Calculated properties

r²SCAN on HSE06 geometries gives Na on Ga's site in wurtzite GaN in P63mc (charge 0, spin 1, about Cs symmetry, nucleus: Ga with 4 N at 1.89 to 1.98 Å, 4.8 Å from the atom with the most spin, mean of 3 alike) (remark: the isotropic part lacks core polarization; in a test radical the isotropic part was over 25% off the all-electron value) an isotropic ⁶⁹Ga hyperfine coupling a of -11.6 MHz and an axial ⁶⁹Ga hyperfine coupling b (A∥ = a + 2b) of 0.52 MHz.